{"compound": "BaAu3Ge", "system": "(100) film, about 12 Å thick (on the ordered crystal's own axes), with Zn for the outermost Au", "method": "PBEsol", "density of states within about 0.2 eV of the Fermi level [states/eV per atom]": 0.449}
{"compound": "LaCu2Zn4", "space_group": "I4/mmm", "system": "(101) surface, 12.1 Å film", "method": "HSEsol", "density of states within about 0.2 eV of the Fermi level [states/eV per atom]": 0.402}
{"compound": "Zr3N2", "space_group": "R-3c", "method": "LDA", "density of states within about 0.2 eV of the Fermi level [states/eV per atom]": 0.446}
{"compound": "ScAgSn", "space_group": "P63mc", "method": "TASK", "density of states within about 0.2 eV of the Fermi level [states/eV per atom]": 0.167}
{"compound": "WSi2C3", "space_group": "Imm2", "method": "HISS", "density of states within about 0.2 eV of the Fermi level [states/eV per atom]": 0.227}
{"compound": "Ca2Mg3Au2Ga", "space_group": "Cm", "method": "OFR2", "density of states within about 0.2 eV of the Fermi level [states/eV per atom]": 0.491}
{"compound": "Y2NBi", "space_group": "P4/nmm", "method": "HSEsol", "density of states within about 0.2 eV of the Fermi level [states/eV per atom]": 0.043}
{"compound": "CeRh2Sn2", "space_group": "P4/nmm", "system": "(100) surface, 4.4 Å film", "method": "r2SCAN", "density of states within about 0.2 eV of the Fermi level [states/eV per atom]": 0.791, "spin polarisation near the Fermi level [%]": 25.99, "largest spin moment on one atom [μB]": 0.577}
{"compound": "YbSn3", "system": "(111) film, about 11 Å thick, with In for the outermost Sn", "method": "r2SCAN", "density of states within about 0.2 eV of the Fermi level [states/eV per atom]": 0.549}
{"compound": "CoPt3", "space_group": "I4/mmm", "system": "(100)-oriented surface, 5.7 Å film", "method": "BEEF-vdW", "density of states within about 0.2 eV of the Fermi level [states/eV per atom]": 1.384, "largest spin moment on one atom [μB]": 2.112}
{"compound": "Mn2CoAl", "space_group": "P4mm", "system": "(110)-oriented surface, 8.0 Å film", "method": "BEEF-vdW", "density of states within about 0.2 eV of the Fermi level [states/eV per atom]": 0.767, "spin polarisation near the Fermi level [%]": -7.74, "largest spin moment on one atom [μB]": 3.648}
{"compound": "IrPd3", "space_group": "I4/mmm", "system": "(100)-oriented surface, 5.8 Å film", "method": "vdW-DF-cx", "density of states within about 0.2 eV of the Fermi level [states/eV per atom]": 1.906}
{"compound": "CuP4", "space_group": "P21/c", "system": "(010)-oriented surface, 7.3 Å film", "method": "HISS", "density of states within about 0.2 eV of the Fermi level [states/eV per atom]": 0.218}
{"compound": "PtAg3", "space_group": "R-3m", "system": "(11-20) surface, 7.0 Å film", "method": "WC", "remark": "doubtful", "density of states within about 0.2 eV of the Fermi level [states/eV per atom]": 0.426}
{"compound": "Rh2Co3", "space_group": "R-3m", "system": "(10-11)-oriented surface, 11.2 Å film", "method": "optPBE-vdW", "density of states within about 0.2 eV of the Fermi level [states/eV per atom]": 1.450, "spin polarisation near the Fermi level [%]": -33.10, "largest spin moment on one atom [μB]": 1.877}
{"compound": "V5Cr3", "space_group": "P4/mmm", "system": "(110) surface, 6.1 Å film", "method": "r2SCAN+rVV10", "density of states within about 0.2 eV of the Fermi level [states/eV per atom]": 1.180}